First-principles data

With vdW-DF2, we obtain for Fe2AlGe (I4/mmm) (remark: doubtful: it includes the strain energy of another functional's geometry) an energy of formation of -0.01 eV/atom.
Calculations on Ag2Au2Sn (P3m1, no. 156) with DFT-r2SCAN yield a density of 11.62 g/cm³, a mean distance to the nearest neighbour of 2.750 Å, a lattice constant a of 4.598 Å, a lattice constant c of 5.683 Å and a mean distance from the Ag site to its first shell of neighbours of 2.918 Å.
With PBEsol+SOC, we obtain for L10 NiMn (P4/mmm) (on the lattice of RuMn) a density of states within about 0.4 eV of the Fermi level of 1.098 states/eV per atom, a largest spin moment on one atom of 3.177 μB and a largest orbital moment on one atom, in size of 0.014 μB.
With non-SCC DFTB+LJ (tight binding), we obtain for C23H25NO4 (P-1, no. 2) a calculated smallest direct gap of 2.317 eV.
Calculations on Ga2In4P5As (P3m1) with DFT-r2SCAN yield an energy of formation of -0.37 eV/atom.
Calculations on 10H-zinc monosulfide (P6_3mc, no. 186) (+1.5% [11-20]/[1-100] shear strain) with DFT-HSE06 yield a calculated smallest direct gap of 3.378 eV. Experiment gives unstrained ZnS (β, F-43m) a band gap of 3.6 eV (0 K).
With CAM-B3LYP, we obtain for Ba2PbS3 (P-3m1, no. 164) (17% unlike-species pairs, P-3m1 ordering) (remark: doubtful: it includes the strain energy of another functional's geometry) an energy relative to the P-3m1 order with 33% unlike pairs of 0.954 meV/atom.
With DFT-HSE06, we obtain for ZrAl2N (Cmmm, no. 65) (remark: doubtful: it includes the strain energy of another functional's geometry) an energy of formation of -0.63 eV/atom.
Calculations on wurtzite magnesium monoxide (P6_3mc, no. 186) with DFT-HSE06 yield a calculated band gap of 5.00 eV. In experiments on MgO (phase not stated), the band gap is 7.8 eV (bulk value, approximate).
With DFT (LDA), we obtain for Heusler Ni2CuSn a density of states within about 0.2 eV of the Fermi level of 0.534 states/eV per atom and a mean Fermi velocity of 6.287 10⁵ m/s.
With DFT-r2SCAN, we obtain for SrCuTeO6 (P-31c, no. 163) (remark: doubtful: the cells may be in different spin or electronic states, so their differences needn't come from the stated change) a density of states within about 0.4 eV of the Fermi level of 0.490 states/eV per atom and an energy relative to the P312 order of 13.15 meV/atom.
With PET-MAD-S 1.6 (machine-learned potential), we obtain for Ag2SrSnSe4 (I-42m, no. 121) (remark: without LO-TO splitting) a top optical phonon of 230 cm-1.